First-principles data

Q: What does PBEsol give for CaAs2 (P21/m)?
A: The νH is 0.275, the longitudinal wave velocity of the polycrystalline aggregate is 4.225 km s⁻¹, the transverse wave speed cT in a polycrystalline solid is 2.353 km s⁻¹ and the Debye temperature derived from elastic moduli is 278.4 K.

Q: What does PBEsol give for Al1 Ga1 La1 (Amm2, orthorhombic)?
A: The νH is 0.198, the longitudinal wave velocity of the polycrystalline aggregate is 5.053 km s⁻¹, the transverse wave speed cT in a polycrystalline solid is 3.101 km s⁻¹ and the Debye temperature derived from elastic moduli is 354.4 K.